## regular Si-Si bond with added H and F near the interface of SiO2 on Si(001) (model 3), located in Si, interface 1 at a distance of 1.6 Å
HSE06 results
remark: one site in one model; its depth differs with its charge
spin-only total magnetic moment of the supercell, charge state 0: 0.00 μB

## reaction Ru(acac)2(CO)2* → Ru(acac)2(CO)* + CO* on Ru(10-15), acac: acetylacetonate
optB88-vdW//rev-vdW-DF2 results
remark: this method puts whole depositions too far uphill
reaction energy with each species adsorbed separately: -2.16 eV

## polar orthorhombic (Pca21) ZrO2 with Ga on 6.25% of the cation sites and compensating vacancies on 1.56% of the O sites, (001) film at +1% biaxial strain, one quasi-random Zr30Ga2O63 cell, uniform polarization reversal with oxygen crossing the cation planes, through Pbcm
r²SCAN+rVV10 results
remark: not checked against measurements
ferroelectric switching energy barrier: 138.0 meV per formula unit
relative energy of the reversed state (initial state = 0, dopants not redistributed): 9.2 meV per formula unit
spontaneous polarization P$_s$ (half the switched charge along c): 73.0 μC/cm²

## HCHO* → CH$_2$* + O* on Mo(110) already carrying 4.5 × 10¹⁴ N(CH$_3$)$_2$/cm², 1.12 nm² of surface per periodic cell
harmonic transition-state theory on optB88-vdW//rev-vdW-DF2 results
remark: the same calculation in rev-vdW-DF2 missed its lab check on clean surfaces' barriers; the layer rearranges into a higher form than its reference, and a lower one may exist; any barrier to entering the layer is left out
log₁₀ of the reaction probability per gas-surface collision at 300 °C, without blocking by the layer: 0.0

## 1T-HfS$_2$ (P$\bar{3}$m1, no. 164), Fe$_\text{i}$
r²SCAN+rVV10 results
remark: a lower state may be missing
μ_Fe in the PAW sphere at defect charge state q = +1: 3.08 μB
μ_Fe in the PAW sphere at defect charge state q = 0: 2.54 μB

## Ge(100)-(2×1), with one OH and one H on each dimer, and every OH on the same side of the row, band of the Hf-O stretch of OH bonded to Ge and Hf (mixed with the antisymmetric Hf-Cl stretch of Cl bonded to Hf; one mode per cell) at the reacting site after the step O-H* + HfCl4 → O-HfCl3* + HCl, 1.3 nm² cell
rev-vdW-DF2 results
remark: the product may have lower forms
mean internuclear distance r of the bonds taking part in the stretch: 2.216 Å

## GaN, Be$_\text{Ga}$-Si$_\text{Ga}$ pair, charge 0, Cs symmetry, local vibrational mode: the 3rd highest of 9, mainly a stretch of N-Si
r2SCAN results
remark: may lie within the host's longitudinal optical band
harmonic vibrational frequency shift on substituting ³⁰Si for the defect's ²⁸Si: -5.2 cm⁻¹
harmonic ¹⁴N → ¹⁵N isotope shift for an N atom 1.79 Å from the defect Si atom: -12.3 cm⁻¹

## ScF3(100) at its fivefold site, reaction Sc(PEt3)* + 3 F* → Sc vacancy + ScF3(PEt3)(g) at a top Sc atom (originally bonded to 5 F), 1.62 nm² cell
rev-vdW-DF2//r²SCAN+rVV10 results
remark: not checked against measurements; includes a rearrangement of the surface; the vacancy's form may be peculiar to r2SCAN+rVV10
energy required for desorption of the etch product: 5.22 eV

## baddeleyite-type HfO$_2$, Ta$_\text{Hf}$-Zr$_\text{Hf}$ pair, charge -1, spin 1, about C1 symmetry, nucleus: Hf with 7 O at 2.06 to 2.24 Å, 4.04 Å from the atom with the most spin
r²SCAN on HSE06 geometries results
remark: hardly checked against measurements for such a metal; the isotropic part lacks core polarization
¹⁷⁷Hf Fermi contact hyperfine interaction: 4.01 MHz
dipolar ¹⁷⁷Hf hyperfine coupling constant T (A∥ = a$_{iso}$ + 2T): 0.36 MHz

## a-Ga-Zn-O (cation ratio Ga:Zn = 1:2), O atom (neighbours Zn at 1.87 Å (which has 3 O), Zn at 2.01 Å (4 O), Zn at 2.03 Å (3 O), Zn at 2.03 Å (5 O); 2.61 Å from the defect) at an O vacancy holding one H (charge +1; as H on metal; the missing O was bonded to 4 Zn; nearest metals Zn at 1.7 Å, Zn at 1.9 Å, Zn at 2.1 Å, Zn at 2.4 Å and Zn at 3.4 Å)
LAK on r²SCAN geometries results
remark: such values missed their lab check; a learned potential made the glass
nuclear quadrupole coupling constant C_Q of ¹⁷O: -3.15 MHz
quadrupole asymmetry parameter η: 0.61

## F out-diffusion at the Si/Ti-terminated Ti$_5$Si$_3$(0001) surface, F coverage 10.4 nm⁻² (5 per cell), least strongly bound atom, lowest-energy site at depth 2.15–4.3 Å → lowest-energy subsurface site at depth ≤ 2.15 Å, others stay on the surface
r²SCAN+rVV10 + harmonic transition-state theory on rescaled rev-vdW-DF2 geometries and vibrations results
remark: not checked against measurements; the slab may have a lower magnetic state
decimal logarithm of the rate constant k in reciprocal seconds at 200 °C: 0.8
decimal logarithm of the rate constant k in reciprocal seconds at 300 °C: 2.9
decimal logarithm of the rate constant k in reciprocal seconds at 400 °C: 4.3

## FE PbZr$_{0.5}$Ti$_{0.5}$O$_3$ (tetragonal, P4mm, (001) orientation) contacted on both sides by TiC(001) electrodes shorted together, 16 cation planes thick, ending in (Zr,Ti)O2 below and PbO above, ordered alloy, rock-salt TiC strained to fit the film, abrupt single-domain model
RPBE on r²SCAN+rVV10 geometries results
remark: not checked against measurements; the electrode is strained by up to 7.7%; carriers spilled into the film in r2SCAN+rVV10, so barriers and fields reflect a pinned band edge, not the interface; such voltages were far off in lab checks, mostly with the wrong sign
(φ$_n$^top − φ$_n$^bottom)/e at zero displacement field: 0.26 V

## bixbyite In2O3 (Ia-3), Ga on In's site next to Ga on In's site, charge +1, spin 1/2, on the In site with 6 O at a mean 2.18 Å and the In site with 6 O at a mean 2.19 Å, about C1 symmetry, nucleus: O with 1 Ga at 2.08 Å and 2 In at 2.19 to 2.31 Å, with the most spin
HSE06 results
isotropic ¹⁷O HFCC: -49.1 MHz
axial component of the ¹⁷O hyperfine tensor, (A∥ − A$_{iso}$)/2: -125 MHz
eQV_zz/h at the ¹⁷O nucleus: -13.1 MHz
η: 0.14
local spin population from Voronoi analysis: 0.836 electrons
s-orbital spin population in the atom's PAW sphere: 0.012 electrons

## GeSe in non-crystalline form, one Ar atom, at one supercell's bottleneck, with a closest Ar–Se contact of 3.08 Å and its centre 2.47 Å from the nearest atom of the empty host
transition-state theory on r²SCAN+rVV10 results
remark: not checked against measurements; a learned potential made the glass; bonds of the glass change; what the saddle joins is unconfirmed; the barrier is only a lower bound for its path; a lower path may be missing; uncertain by an order of magnitude or more; a real film may be far more permeable
log₁₀ gas permeability in mol·m/(m²·s·Pa), that cell, dilute limit, 25 °C: -45.2
log₁₀ gas permeability in mol·m/(m²·s·Pa), that cell, dilute limit, 200 °C: -33.7
log₁₀ gas permeability in mol·m/(m²·s·Pa), that cell, dilute limit, 400 °C: -27.8

## O-loss step CO$_2$* → CO* + O* on the ScSi(010) slab (Sc/Si-terminated, bulk cell edges c < a < b)
harmonic transition-state theory on rev-vdW-DF2 results
remark: this method missed its lab check on barriers; the saddle has no imaginary mode on a rigid slab
200 °C forward rate constant, log10(k/s⁻¹): 4.4
300 °C forward rate constant, log10(k/s⁻¹): 5.9
400 °C forward rate constant, log10(k/s⁻¹): 7.0
common logarithm of the rate constant of the back reaction in s⁻¹ per site, at 300 °C and unit coverages: 3.6
log10 of the reactive sticking coefficient at 300 °C: 0.0

## zinc-blende GaP (F-43m), Ag on Ga's site, net spin 3 μB at charge +1 and 2 μB at charge 0
HSE06 + one-dimensional multiphonon theory results
remark: the spin is unsure; such values missed their lab check badly, and real capture can be far faster
σ$_p$(T = 300 K) for direct multiphonon capture of a hole at a defect of charge 0: 4e-15 cm²
σ$_p$(T = 150 K) for direct multiphonon capture of a hole at a defect of charge 0: 3.3e-15 cm²
σ$_p$(T = 450 K) for direct multiphonon capture of a hole at a defect of charge 0: 3.8e-15 cm²
direct multiphonon hole capture coefficient at 300 K for the defect in charge state 0: 5.7e-08 cm³/s
E$_a$(σ$_p$) near 300 K, q = 0 before capture: 0.00 eV